DFT results

With r2SCAN, we obtain for TbFeSi$_2$(001) (space group #11) a surface formation energy of 1.60 J/m2.
Calculations on the (100) surface of ErOF (space group P21/c) with r2SCAN yield a surface formation energy of 0.90 J/m2.
Calculations on the (001) surface of NaAlSnP2 (space group Pnma) with r2SCAN+rVV10 yield a surface formation energy of 0.38 J/m2.
Calculations on Hf$_3$TaOs$_2$N(100) (space group #227) with r2SCAN yield a surface formation energy of 2.90 J/m2.
With r2SCAN, we obtain for Th$_5$Pt$_2$In$_4$(100) (space group #55) a surface formation energy of 1.16 J/m2.
With r2SCAN, we obtain for the (10-11) surface of Pt7GaO15F (space group R3) a surface formation energy of 1.37 J/m2.
Calculations on Ca$_7$Mn$_{16}$ZnAs$_{16}$(10$\bar{1}$1) (space group #156) with r2SCAN yield a surface formation energy of 0.59 J/m2.
Calculations on AlSi$_2$C$_2$N(310) (space group #36) with r2SCAN+rVV10 yield a surface formation energy of 2.58 J/m2.
With r2SCAN, we obtain for Li$_4$CuGa$_2$SbS$_8$(101) (space group #111) a surface formation energy of 0.55 J/m2.
Calculations on Mg$_4$ON$_2$(311) (space group #227) with r2SCAN+rVV10 (remark: may be polar) yield a surface formation energy of 1.77 J/m2.
Calculations on the (001) surface of Ba24AgN8F23 (space group P1) with r2SCAN yield a surface formation energy of 0.30 J/m2.
Calculations on the (22-1) surface of Cd2ZnTe3 (space group Cc) with r2SCAN+rVV10 yield a surface formation energy of 0.49 J/m2.
Calculations on the (111) surface of Y4Ir3 (space group I-43d) with r2SCAN yield a surface formation energy of 1.34 J/m2.
Calculations on Sr$_2$CdF$_6$(103) (space group #139) with r2SCAN+rVV10 yield a surface formation energy of 0.52 J/m2.
With PBEsol, we obtain for δ-molybdenum mononitride(10$\bar{1}$1) (space group #186) a surface formation energy of 2.48 J/m2.
With r2SCAN+rVV10, we obtain for ZnInAsTe(010) (space group #9) a surface formation energy of 0.54 J/m2.
With r2SCAN, we obtain for TiV$_2$Tc$_2$(215) (space group #123) a surface formation energy of 3.14 J/m2.
Calculations on the (211) surface of Ba4SiTe2 (space group I-42d) with r2SCAN yield a surface formation energy of 0.48 J/m2.
Calculations on the (101) surface of Mo5PtGe2 (space group I4/mcm) with r2SCAN yield a surface formation energy of 2.11 J/m2.
With r2SCAN+rVV10, we obtain for ordered CuGa$_{0.75}$Al$_{0.25}$Te$_2$(111) (space group #5) a surface formation energy of 0.56 J/m2.
With r2SCAN, we obtain for YHf$_2$Re$_6$(100) (space group #141) a surface formation energy of 2.72 J/m2.
Calculations on Mg$_{11}$GaSe$_8$S$_4$(001) (space group #1) with r2SCAN yield a surface formation energy of 0.55 J/m2.
With PBEsol, we obtain for the (110) surface of HfZrFe4Si2 (space group P4/mmm) (no spin) (remark: may be polar) a surface formation energy of 2.77 J/m2.
With r2SCAN, we obtain for PbCdO$_3$·H$_2$O(101) (space group #38) (remark: may be polar) a surface formation energy of 0.80 J/m2.